DFT-r2SCAN predicts that Na2Zr7N10 (space group C2/m) has an average volume per atom of 14.0 A^3/atom.